{"formula": "Cu2HgSiSeS2Te", "sg": "Cm, monoclinic", "case": "-1% uniaxial strain along [100]", "xc": "HSE06", "lattice constant a [Å]": 8.093, "lattice constant b [Å]": 8.064, "lattice constant c [Å]": 6.757, "density [g/cm³]": 5.812, "mean distance to the nearest neighbour [Å]": 2.313, "shortest distance from Se to its first shell of neighbours [Å]": 2.293}
{"formula": "PtAgCu2", "sg": "Fm-3m", "xc": "PBEsol", "lattice constant a [Å]": 6.006, "density [g/cm³]": 13.19, "mean distance to the nearest neighbour [Å]": 2.601}
{"formula": "rhombohedral Ni3C", "case": "+1% uniaxial strain along [11-20]", "lab value": "unstrained Ni3C (R-3c): a = 4.553, c = 12.92 Å; unstrained Ni3C (trigonal, R-3c): density = 7.957 g/cm³", "xc": "r²SCAN", "lattice constant a [Å]": 4.547, "lattice constant c [Å]": 12.78, "density [g/cm³]": 8.129, "mean distance to the nearest neighbour [Å]": 1.866, "shortest distance from Ni to its first shell of neighbours [Å]": 1.866, "longest distance from Ni to its first shell of neighbours [Å]": 1.872}
{"formula": "Cu3TaS3Te", "sg": "R3m, rhombohedral", "xc": "HSE06", "lattice constant a [Å]": 8.199, "lattice constant c [Å]": 9.458, "density [g/cm³]": 5.386, "mean distance to the nearest neighbour [Å]": 2.357, "shortest distance from Cu to its first shell of neighbours [Å]": 2.350, "longest distance from Cu to its first shell of neighbours [Å]": 2.864}
{"formula": "Zr4CN3", "sg": "R-3m", "case": "at 9 GPa", "xc": "r²SCAN", "lattice constant a [Å]": 3.231, "lattice constant c [Å]": 31.63, "density [g/cm³]": 7.295, "mean distance to the nearest neighbour [Å]": 2.275, "shortest distance from C to its first shell of neighbours [Å]": 2.281, "longest distance from C to its first shell of neighbours [Å]": 2.281}
{"formula": "lanthanum yttrium tantalum oxide (LaYTa2O8)", "sg": "P2, monoclinic", "xc": "r²SCAN", "lattice constant a [Å]": 5.213, "lattice constant b [Å]": 5.603, "lattice constant c [Å]": 5.399, "density [g/cm³]": 7.608, "mean distance to the nearest neighbour [Å]": 1.989, "β of the conventional cell [°]": 96.59}
{"formula": "lanthanum manganese aluminum carbide (LaMn2Al2C)", "sg": "P4/mmm, tetragonal", "xc": "r²SCAN", "remark": "doubtful: the run may have ended in a false, metastable or unconverged electronic or spin state", "lattice constant a [Å]": 3.945, "lattice constant c [Å]": 5.930, "density [g/cm³]": 5.663, "mean distance to the nearest neighbour [Å]": 2.317, "mean distance from Al to its 4 nearest neighbours [Å]": 2.509}
{"formula": "Sc2InAlN4", "sg": "P3m1", "case": "at 4 GPa", "xc": "r²SCAN", "remark": "doubtful: the cell's symmetry or starting geometry may have kept it from a lower structure", "lattice constant a [Å]": 3.434, "lattice constant c [Å]": 10.46, "density [g/cm³]": 4.471, "mean distance to the nearest neighbour [Å]": 2.012, "shortest distance from In to its first shell of neighbours [Å]": 2.104, "longest distance from In to its first shell of neighbours [Å]": 2.186}
{"formula": "InGa2As2Sb", "sg": "Cm, monoclinic", "xc": "r²SCAN", "lattice constant a [Å]": 18.46, "lattice constant b [Å]": 4.221, "lattice constant c [Å]": 8.475, "density [g/cm³]": 5.440, "mean distance to the nearest neighbour [Å]": 2.536, "β of the conventional cell [°]": 103.5}
{"formula": "bismuth telluride (Bi2Te3)", "sg": "C2/m, monoclinic", "lab value": "Bi2Te3 (tellurobismuthite, R-3m): density = 7.642 g/cm³ (natural mineral, Dahlonega)", "xc": "r²SCAN+D3(BJ)", "lattice constant a [Å]": 7.579, "lattice constant b [Å]": 4.374, "lattice constant c [Å]": 10.75, "density [g/cm³]": 7.463, "mean distance to the nearest neighbour [Å]": 3.094, "mean distance from Bi to its 6 nearest neighbours [Å]": 3.153}
{"formula": "chalcopyrite CuGaTe2", "lab value": "a = 6.013, c = 11.92 Å (chalcopyrite), density = 5.99 g/cm³ (chalcopyrite)", "xc": "HSE06", "lattice constant a [Å]": 6.063, "lattice constant c [Å]": 12.03, "density [g/cm³]": 5.834, "mean distance to the nearest neighbour [Å]": 2.607, "mean distance from Cu to its 4 nearest neighbours [Å]": 2.595}
{"formula": "Fr2AgBiCl6", "sg": "Fm-3m", "xc": "r²SCAN", "lattice constant a [Å]": 10.86, "density [g/cm³]": 5.060, "mean distance to the nearest neighbour [Å]": 2.940, "mean distance from Cl to its 2 nearest neighbours [Å]": 2.715}